Computed values

According to PBEsol on HSE06+D3(BJ) geometries, the model's 25 O atoms bonded to four Hf in the amorphous HfO2 in a stack of amorphous HfO2 on monolayer WS2 (remark: atoms' shifts narrowly missed their lab check; one small model of the interface) has an average initial-state O 1s core-level shift relative to the mean binding energy inside the amorphous HfO2 of 0.13 eV, a min. initial-state O 1s CLS (vs. a-HfO2 interior average) of -0.23 eV and an O 1s ΔBE_max (initial state, vs. a-HfO2 interior mean) of 0.57 eV. At the scalar-relativistic PBE0 level, a free pair of neutral hydrogen and niobium atoms (lowest electronic state found, relative to the separate atoms) (remark: not checked against measurements) shows an E_int at R = 0.05 Å of 7832.8 eV, an E_int at R = 0.07 Å of 4904.5 eV, an E_int at R = 0.1 Å of 2874.2 eV, an E_int at R = 0.125 Å of 1996.7 eV, an E_int at R = 0.15 Å of 1449.6 eV and an E_int at R = 0.2 Å of 842.1 eV. According to r²SCAN with semicore states, a Ga atom (bonded to 6 O at 1.90 to 2.13 Å) in a-InGaO (In:Ga = 2:1) (defect-free, quenched sample 2) (remark: such values missed their lab check; a learned potential made the glass) has a quadrupole interaction constant C_Q of the ⁷¹Ga nucleus of 9.4 MHz. According to HSE06-D3(BJ)//r²SCAN+rVV10, the reaction O-H* + Ru(PhEt)(Et-chd) → O-Ru(Et-chd)(PhEt·H)* (Ru(PhEt)(Et-chd) = (1-ethyl-1,4-cyclohexadiene)(ethylbenzene)ruthenium) on a-WO3 with 4.1 OH/nm² (W native oxide model) (1.46 nm² cell) (remark: r2SCAN+rVV10 missed its lab check on barriers; a lower path may exist; one patch of a glass that a learned potential made) has a maximum activation energy from any minimum along the reaction path of 1.18 eV. At the HSE06 ΔSCF on r²SCAN+rVV10 geometries level, a surface O atom (bonded to Si, and to Mo of the adsorbate; 0.2 Å below the adsorbate-free surface's top heavy atom) beside the adsorbed product of the step O-MoCl4* + H2O → O-MoCl3(OH)* + HCl (earlier: MoCl5 binds at O-H and loses Cl as HCl) on (101)-oriented α-cristobalite SiO2 with a single-silanol surface concentration of 4.9 × 10¹⁴ cm⁻² (coverage 0.61 per nm²) (remark: its lab check passed, but had no case like this; the product may have lower forms) shows an O 1s binding energy (referenced to the vacuum level of the adsorbate-free surface, calibrated to one measured line) of 538.36 eV and a ΔE_B(O 1s) relative to the substrate line of 0.41 eV. According to ωB97M-V//ωB97X-D3(BJ), gaseous Hf(MeCp)(NMe2) (name: (dimethylamido)(methylcyclopentadienyl)hafnium) (remark: a ground state's spin is unsure; spin-contaminated) has a contribution of hafnium 6s atomic orbitals to the molecular orbital that loses an electron on vertical ionization of 50 %, a contribution of hafnium 5d atomic orbitals to the molecular orbital that loses an electron on vertical ionization of 44 % and a r.m.s. radius of the orbital that loses an electron on vertical ionisation of 1.9 Å. According to RPBE//rev-vdW-DF2, the Langmuir–Hinshelwood step RhF6* + AlH2* → RhF5* + AlH2F* on Rh(111) (remark: this method puts whole depositions too far uphill; a bond is so stretched that an adsorbate may be little more than its pieces) has an energy of reaction with all species adsorbed separately of -3.03 eV. At the r²SCAN level, an O atom (bonded to 1 In and 3 Zn; to 1 In and 2 Zn without the defect; 3.33 Å from the defect) at interstitial H (charge -1; as a hydroxyl; nearest metals Zn at 2.3 Å, Zn at 2.3 Å, Zn at 2.4 Å, Zn at 2.5 Å and Zn at 2.7 Å) in a-InZnO (In:Zn = 1:3) (remark: not checked against measurements; a learned potential made the glass; it may ionize in a larger cell; metals trap two of the electrons, and in HSE06 such forms are almost never as stable as charge +1; includes a lasting rearrangement of the glass; without the cell's charged background, about 0.2 eV higher per unit of positive charge; with the core hole its sign may differ) shows an initial-state contribution to the O 1s binding energy shift from the average over O atoms in the defect-free film of -0.32 eV and an O 1s BE shift (initial state only, same atom, defective minus pristine) of -0.15 eV. According to HSE06 on r²SCAN geometries, a Zn atom (bonded to 4 O; 3.75 Å from the defect) at interstitial H (charge -1; as H on metal; nearest metals Ga at 1.7 Å, Zn at 1.7 Å, In at 3.0 Å, Ga at 3.0 Å and In at 3.2 Å) in amorphous In-Ga-Zn oxide (In:Ga:Zn = 2:2:1) (remark: such values missed their lab check; a learned potential made the glass; usually not the lowest form at this charge; includes a lasting rearrangement of the glass) has a C_Q (e²qQ/h) of ⁶⁷Zn of 16.1 MHz. According to RPBE//rev-vdW-DF2, HF_ads → F_ads + H_ads on Mo3Si(110), Si-terminated (remark: not checked against measurements) has an energy of reaction with all species adsorbed separately of -0.93 eV. According to ωB97M-V/C-PCM//B3LYP-D4, the aqueous cleavage of the Sn-O bond of Sn(OH)3-OZn(OH)(H2O)2 (a cluster model of an oxide of In, Ga, Zn or Sn, such as IGZO or ITO) by OH⁻ (3 further explicit waters, etchant at 1 mol/L, hydrolysis) (remark: this method missed its lab check; the metal has fewer neighbors than in many solids, so may react far more easily than its film; the metal may hold too few waters; ωB97M-V's barriers on metals are below measured ones; forms with a further bridge, which can be much lower, were left out) has a maximum Gibbs energy rise from the reactants or any minimum to a later transition state at 25 °C of 52.8 kJ/mol and a log10 of the pseudo-first-order Eyring rate constant per bond in s⁻¹ at 25 °C and 1 mol/L etchant of 3.5. According to PW6B95-D3(BJ)//ωB97X-D3(BJ), the reactant complex of the gas-phase oxidative addition MoBr4 + Si2H6 → Mo(SiH3)2Br4 (triplet) (remark: not checked against measurements) has a ΔH(298 K) relative to separated reactants of -16.8 kJ/mol. According to RPBE//r²SCAN+rVV10, the reaction Ga(CH3)2* + F* + CH4(g) → Ga(CH3)3* + HF(g) at a top Ga atom (originally bonded to 5 F) on fivefold-coordinated site on GaF3(01-12) (2.01 nm² cell) (remark: not checked against measurements; a state may be metastable) has an energy of reaction for ligand uptake of 1.69 eV. At the DD-PBE0 on HSE06 geometries level, Sn on Si's site next to interstitial Si in diamond cubic Si in Fd-3m (charge +1, spin 1/2, about Cs symmetry, nucleus: Si with 4 Si at 2.35 to 2.38 Å, 3.06 Å from the atom with the most spin, mean of 2 alike) (remark: this charge is never the stable one) shows an integrated spin magnetization in the atom's Voronoi volume of 0.021 electrons. At the LDA on r²SCAN+rVV10 geometries level, a vacant N site at the (21-30)-oriented 180° domain wall in w-AlN (an IDB* with a kink every 2½ cells, whose step moves those kinks, charge +1, one defect per 82 Å² of wall) (remark: not checked against measurements) shows a ΔE‡ for motion of the undefected domain wall, same area of wall of 0.976 eV. According to rev-vdW-DF2, atomic H adsorbed on Ni/Si-terminated NiSi(010) (axes b < a < c) has a q_Bader(ads) of -0.63 e, a ΔΦ upon adsorption (1 adsorbate per 1.16 nm²) of 0.00 eV and a highest harmonic wavenumber of the adsorbate of 2013 cm^-1. At the r²SCAN on r²SCAN+rVV10 geometries level, a free-standing (110) slab of tetragonal (P42/nmc) HfO2 with 6 cation layers (indexed on a 3.6 × 3.6 × 5.2 Å cell, with 1 × (O added as a peroxide) on each face per 26 Å² cell) (remark: not checked against measurements; it may have no barrier to the lower form; only metastable) shows a surface energy per unit area (mean of both faces, relative to the crystal and free O2 at 0 K) of 1.92 J/m^2, a relative energy (references: bulk monoclinic P21/c and free O2, 0 K) of 667.9 meV per cation and an unsigned vacuum potential jump ΔV_vac between opposite faces of 0.00 eV. According to r²SCAN + Boltzmann transport with a constant mean free path, SrPtSb in P-6m2 (r2SCAN structure) (remark: this method missed its lab check; without dispersion, so weakly bound layers or chains may lie too far apart; so anisotropic that a polycrystal's value can lie far from the mean) has an ordinary Hall coefficient for B ∥ a and ω_cτ ≪ 1 at 295 K (R_H < 0 for electrons) of 3.51 ×10⁻¹⁰ m³/C, an initial slope dρ_H/dB of the ordinary Hall resistivity at 295 K for B ∥ c (negative if electron-like) of 4.42 ×10⁻¹⁰ m³/C and a directional mean of the ordinary Hall coefficient for ω_cτ ≪ 1 at 295 K (R_H < 0 for electrons) of 3.81 ×10⁻¹⁰ m³/C. At the RPBE//rev-vdW-DF2 level, cubic Ni3Al4 in Ia-3d, No. 230 shows a harmonic formation enthalpy at 298 K of -0.606 eV/atom. At the HSE level, the Au adatom defect in free-standing monolayer h-BN (remark: such values missed their lab check) shows a (0/1+) charge transition level above the VBM of 0.37 eV, an ε(+1/0) − E_vac of -6.20 eV, a (1-/0) charge transition level above the VBM of 3.67 eV and an ε(0/-1) − E_vac of -2.90 eV. At the HSE level, Cr substituting for Mo in free-standing monolayer 2H-MoSe2 (remark: such sites, shapes and spins missed their lab check) shows a nearest-neighbor Cr–Se distance in charge state +1 of 2.46 Å, a q_Bader(Cr), charge state +1 of 1.07 e, a nearest-neighbor Cr–Se distance in charge state 0 of 2.47 Å, a q_Bader(Cr), charge state 0 of 1.07 e, a nearest-neighbor Cr–Se distance in charge state -1 of 2.44 Å and a q_Bader(Cr), charge state -1 of 1.10 e. At the one-shot HSE06 on r²SCAN+rVV10 orbitals and geometries level, a substrate-free ZrO2 film 4 cation layers thick, cut parallel to the (110) plane of the monoclinic P21/c crystal (bare) (remark: this method missed its lab check; the k-mesh can miss a band edge) shows an ionization energy from the bulk VBM averaged over both surfaces of 6.89 eV. According to PBEsol ΔSCF on r²SCAN+rVV10 geometries, a C atom (in C2H6N; bonded to 3 H and N; one of 2 alike) of the adsorbed product of the step Ti(NMe2)4 → Ti(NMe2)3* + NMe2* on Mo(110), with half a layer of O in threefold hollows (2×1) (coverage 0.89 per nm²) (remark: not checked against measurements; the product may have lower forms) has a C 1s BE shift vs. C bonded to 3 H and N in Ti(NMe2)4(g) (adsorbate-free surface WF added) of -0.51 eV. According to r²SCAN+rVV10 on rescaled r²SCAN geometries, oxygen at an interstitial site in cubic IrAl in Pm-3m, No. 221 (most stable site, O next to 2 Al and 2 Ir, O taken from O2 gas) (remark: not checked against measurements; the real crystal is probably full of vacancies, unlike this ideal one) has a solution energy without ZPE correction of 0.99 eV and a ΔE_sol (with r2SCAN ZPE correction) of 1.05 eV. According to r²SCAN, a Zn atom (bonded to 3 O; to 4 O without the defect; 3.40 Å from the defect) at an O vacancy holding two H (charge 0; as two H on metals; the missing O was bonded to 3 Ga; nearest metals Ga at 1.6 Å, Ga at 2.0 Å, Ga at 2.1 Å, Ga at 3.5 Å and Ga at 3.5 Å) in a-GaZnO (Ga:Zn = 5:1) (remark: such values missed their lab check; a learned potential made the glass) has a C_Q (e²qQ/h) of ⁶⁷Zn of 46.5 MHz and a quadrupolar asymmetry parameter η_Q of 0.10. At the transition-state theory on ωB97M-V//PBE0-D3(BJ) level, the gas-phase reaction P(OiPr)3 → P(OH)(OiPr)2 + propene (remark: not checked against measurements) shows a log10 of the high-pressure-limit unimolecular rate constant k∞ in s⁻¹ at 200 °C of -12.6, a log10 of the high-pressure-limit unimolecular rate constant k∞ in s⁻¹ at 300 °C of -8.0 and a log10 of the high-pressure-limit unimolecular rate constant k∞ in s⁻¹ at 400 °C of -4.7. According to LDA on r²SCAN+rVV10 geometries, Y-doped 180° (010) domain wall (Y on the Hf site) in the polar orthorhombic Pca2_1 phase of HfO2 (with the tetragonal pattern reversed and the polar layers in register, which is locally Pbca, at +1% biaxial strain across the polar axis, charge -1, defect at (0, 0, 0) of the non-polar parent's cell, one defect per 53 Å² of wall, wall moving with oxygen crossing the cation plane) (remark: not checked against measurements) has a ΔE‡ for motion of the undefected domain wall, same area of wall of 0.855 eV. At the r²SCAN with half a core hole level, an O atom (neighbours Ga at 1.85 Å (which has 4 O), In at 2.15 Å (6 O), In at 2.18 Å (6 O); 3.21 Å from the defect) at an O vacancy (charge 0; the missing O was bonded to 2 In and 1 Ga; nearest metals Ga at 1.6 Å, In at 1.9 Å, In at 2.6 Å, In at 3.5 Å and In at 3.7 Å) in amorphous In-Ga-Zn-O (In:Ga:Zn = 3:1:1) (1 eV broadening, energy scale calibrated to ZnO's measured peak) (remark: not checked against measurements; a learned potential made the glass; it may ionize in a larger cell) shows an O K-edge absorption cross section at the 1st of 2 peaks of 1.23 Mb and an O K-edge absorption cross section at the 2nd of 2 peaks of 0.76 Mb. At the optB88-vdW//rev-vdW-DF2 level, the reaction SiHCl* → SiCl* + H* on Ru/Si-terminated CsCl-type RuSi(110) (remark: not checked against measurements) shows an energy of reaction with all species adsorbed separately of 0.09 eV. At the r²SCAN+rVV10 level, a Cl atom (in ClGe; bonded to Ge) of reacted GeCl4 (split into ClGe (on Ir) and 3 × Cl (on Ir)) on Ir(111)-(2×2)-O (θ = 1/4, fcc sites) (coverage 0.98 per nm²) (remark: other products may be lower) shows a r(Cl-Ge) of 2.10 Å and a vertical offset Δz from the highest non-H atom of the pre-adsorption surface of 2.8 Å. At the LDA level, layered hexagonal phase of AlN containing calcium at 25% and hafnium at 25% of the cation sites, constrained to stay flat (stress-free, one quasi-random Al24Ca12Hf12N48 cell) (remark: not checked against measurements) shows an energy relative to the wurtzite-type (B4) structure of 59.6 meV per formula unit. At the ωB97M-V/C-PCM//B3LYP-D4 with no outer waters level, the solution-phase equilibrium C2H6O2 + [Ni(H2O)6]²⁺ ⇌ [Ni(C2H6O2)(H2O)4]²⁺ + 2 H2O (solvent: water) (ligand, in any protonation state: ethylene glycol) (remark: the same calculation in ωB97M-V/SMD missed its lab check) shows a log stability constant (log₁₀ K) at 25 °C of 1.2.